Computed values

FeGeO6PbTa (#216) by GGA-PBE -> volume 12.2 Å³ per atom
Al5InP4As2 (Cm) by PBE+D3 -> formation energy -0.52 eV per atom